First-principles data

compound & case & method & remark & result \\
\hline
Ge & Ga-vacancy complex (Va$_{Ge}$–Ga$_{Ge}$), at the measured lattice, charge 0, spin 1/2, about Cs symmetry, nucleus: Ge with 3 Ge at 2.48 to 2.53 Å, 3.58 Å from the atom with the most spin, mean of 2 alike & r²SCAN on HSE06 geometries & sensitive to the k-mesh & site spin magnetisation (Voronoi-cell integration) 0.043 electrons \\
SiH$_{2}$I$_{2}$* → SiHI$_{2}$* + H* on the Si-terminated CoSi$_{2}$(111) surface with 3.6 CO/nm² preadsorbed & cell cross-section 1.12 nm^2 & optB88-vdW//rev-vdW-DF2 & the same calculation in rev-vdW-DF2 missed its lab check on clean surfaces' barriers; the clean surface's value is doubtful & change in apparent activation energy relative to the clean surface, both measured from the gas phase 0.27 eV \\
cation-anion co-doped m-Hf$_{0.5}$Zr$_{0.5}$O$_{2}$ (P21/c), Al on 6.25% of cation sites, Cl on 3.12% of anion sites & relaxed lattice parameters and positions (zero stress), one Hf$_{15}$Zr$_{15}$Al$_{2}$O$_{62}$Cl$_{2}$ SQS, no configurational averaging & r²SCAN+rVV10 & - & effective coordination number (ECN) of Al 5.1; average bond length of Al 1.914 Å; effective coordination number (ECN) of Hf 6.5; average bond length of Hf 2.122 Å; effective coordination number (ECN) of Zr 6.4; average bond length of Zr 2.136 Å \\
Si substituting for Sc at the coincidence interface of Al3Sc(111) with Si-terminated 3C-SiC(111) & one solute atom per 1.16 nm², matched at 4:13 surface cells, rotated by 13.9°, SiC strained by 4.1% and 4.1% & RPBE & the same calculation in r2SCAN missed its lab check; an idealized interface, with no sites tried inside the SiC; the conductor would break within itself first & solute-induced change in the work of separation per solute atom in the Rice-Wang model, solute on the Al$_{3}$Sc side after fracture (negative = embrittling) 0.72 eV \\